ZB indium arsenide by SCAN -> B0 58 GPa; vs measured: bulk modulus = 58 GPa (300 K)
LaAl (Cmcm) by GGA-PBE -> a 9.479 Å, unit cell dimension b 7.769 Å, length of lattice vector c 5.767 Å